DFT results

Q: What does DFT-LDA give for V₄Mo₃Rh (space group P4/mmm)?
A: The volume is 14 Å^3/atom.

Q: What does DFT-LDA give for Ga₅N₄P (space group R3m)?
A: The DOS near EF (about ±0.2 eV) is 0.051 states/eV per atom.

Task: estimate the r2SCAN meta-GGA result for Hf₄N₃ (space group C2/m) (under biaxial strain of -3% in the (001) plane).
Answer: a-axis lattice constant 10.34 Å, cell parameter along the b axis 3.107 Å, c-axis lattice parameter 5.639 Å, calculated density 14.08 g cm⁻³, average nearest-neighbor distance ⟨dNN⟩ 2.204 Å and shortest N–X distance (X in the first shell) 2.198 Å

Q: What does PET-OMat-S (machine-learned potential) give for NbPt₂ (space group Fd3̄m) (using the NbNi₂ cell parameters)?
A: The longitudinal acoustic velocity (polycrystalline average) is 7.388 km s⁻¹, the speed of sound (shear waves, polycrystal) is 3.720 km s⁻¹ and the θD from elastic constants is 528.2 K.

Q: What does HSE06+D3 give for Ge₂S₃H₂ (space group R3̄) (under biaxial strain of +0.75% in the (0001) plane)?
A: The theoretical energy gap is 3.7 eV.

Task: estimate the MACE-MPA-0 (machine-learned potential) result for Hf₂ZrTi₃Ge₂Si (space group Amm2).
Answer: shear modulus (VRH average) 86.19 GPa, E_Hill 217.0 GPa, Poisson's ratio (Voigt–Reuss–Hill average) 0.259, longitudinal acoustic velocity (polycrystalline average) 5.745 km s⁻¹, speed of sound (shear waves, polycrystal) 3.277 km s⁻¹ and θD from elastic constants 416.9 K

Task: estimate the PBEsol+SOC result for HfFePd₆ (space group P4/mmm) (under biaxial strain of -1.6% in the (001) plane).
Answer: net spin moment 0.5 μB per atom

Task: estimate the r2SCAN+rVV10 result for Mo3VSe4Te4 (space group Pm) (-1.5% uniaxial strain along [010]).
Answer: DOS near EF (about ±0.4 eV) 0.373 states/eV per atom, energy difference ΔE with respect to the unstrained lattice 2.345 meV atom⁻¹ and applied uniaxial stress (σ > 0 for tension) -1.991 GPa